DFT results

At the GLLB-SC level, K2PdHg2Cl8 (C2/m) (+3% biaxial strain in the (100) plane) (remark: doubtful) shows an electron effective mass of 2.69 m_0. At the rVV10 level, CH3N3O2Se (P-1, No. 2) shows an electron effective mass of 2.67 m_0. Experimentally, MoSe2 (P63/mmc) has an electron mass of 0.8 m_e (monolayer). According to DFT (LDA), 3R-MoSe2 (R3m) (+2% uniaxial strain along [0001], other dimensions held) has an electron effective mass of 0.58 m_0. At the MS2 level, Cu2ZnSiS2Se2 (Fmm2) shows an electron effective mass of 0.18 m_0. At the BEEF-vdW level, Mg3Zn4Te7 (Cm, No. 8) shows an electron effective mass of 0.13 m_0. At the DFT-PBEsol level, hexagonal Gd2O3 (P-3m1) (+1.6% biaxial strain in the (11-20) plane) (remark: doubtful) shows an electron effective mass of 3.01 m_0. According to DFT-PBEsol, Cs2Te3 (Cmc21, No. 36) (+1% uniaxial strain parallel to [100]) has an electron effective mass of 0.53 m_0. As measured, unstrained ZnSe (F-43m) has an electron mass of 0.16 m_e (298 K, density-of-states). At the DFT-r2SCAN level, wurtzite ZnSe (P63mc) (+3% uniaxial strain along [11-20]) shows an electron effective mass of 0.13 m_0. According to DFT-r2SCAN, CaPb2Te3 (C2/m, No. 12) has an electron effective mass of 0.19 m_0. According to HLE16, W3S2Se4 (P3m1, No. 156) (+0.5% uniaxial strain parallel to [11-20]) has an electron effective mass of 0.53 m_0. At the DFT-r2SCAN level, Cd2InSbO6 (R3, No. 146) (+1.5% uniaxial strain parallel to [0001]) shows an electron effective mass of 0.19 m_0. According to DFT-PBEsol, InAl2BN4 (Cm, No. 8) has an electron effective mass of 0.27 m_0. At the optB88-vdW level, ordered LuMo0.5W0.5N3 (R3, No. 146) shows an electron effective mass of 0.58 m_0. According to DFT-r2SCAN, layered perovskite strontium pyroniobate (Cmc21, No. 36) (-4.5% (001) biaxial strain) has an electron effective mass of 1.76 m_0. According to MS1, LiLuPdGe (F-43m, No. 216) has an electron effective mass of 0.30 m_0. According to LAK, C18H10Cl2O2S2 (P-1) (-2.4% uniaxial strain along [100]) (remark: doubtful) has an electron effective mass of 6.50 m_0. At the DFT (LDA) level, ordered SrTe0.25Se0.75 (I4/mmm, No. 139) shows an electron effective mass of 0.35 m_0. At the rVV10 level, C2N2S2Se (Pnma) (at 1.5 GPa) shows an electron effective mass of 0.71 m_0. According to DFT-r2SCAN, Al7P6Sb (Cm, No. 8) (under 2 GPa) (remark: doubtful) has an electron effective mass of 0.32 m_0. According to HSE06+D3, C6Cl6 (P21/c) (+0.5% biaxial strain in the (100) plane) (remark: doubtful) has an electron effective mass of 3.64 m_0. At the r2SCAN+D3(BJ) level, C26H16O2 (P21/c) (at 1 GPa) shows an electron effective mass of 1.20 m_0. At the SCAN level, CaN6 (Fddd) (-3.6% biaxial strain in the (100) plane) shows an electron effective mass of 0.82 m_0. According to r2SCAN+D3(BJ), C4H9N5 (C2/c, No. 15) (-0.5% (001) biaxial strain) has an electron effective mass of 3.96 m_0. When unstrained CdS (wurtzite, P63mc) is measured, the electron mass is 0.21 m_e (300 K). According to LDA (VWN), hawleyite (cadmium sulfide) (strained +0.75% in shear between [110] and [001]) has an electron effective mass of 0.09 m_0. According to r2SCAN+D3(BJ), C30H12O4 (P-1) (at 2 GPa) (remark: doubtful) has an electron effective mass of 2.43 m_0. According to optPBE-vdW, ordered Mg0.5Cd0.25Zn0.25O (P3m1, No. 156) (-1.2% (0001) biaxial strain) has an electron effective mass of 0.27 m_0. According to DFT-PBEsol, AlAsO4 (C2221) (-3% biaxial strain in the (001) plane, other dimensions held) has an electron effective mass of 0.53 m_0. According to GLLB-SC, Hg3Be5S7Se (P3m1, No. 156) has an electron effective mass of 0.31 m_0. At the DFT (LDA) level, ordered Mg0.5Cd0.5S (P3m1, No. 156) (in the MgZnS2 lattice) shows an electron effective mass of 0.20 m_0. At the HSE06+D3 level, alpha-N (Pa-3) (at 0.5 GPa) (remark: doubtful: the pseudopotential, basis or grid may have caused an error) shows an electron effective mass of 1.45 m_0. At the mBJ level, SrHfTeO6 (P312) shows an electron effective mass of 0.80 m_0. According to DFT-HSE06, wolframite-type magnesium tungstate (P2/c, No. 13) (biaxially strained by +1% in the (001) plane, cell otherwise fixed) has an electron effective mass of 2.11 m_0.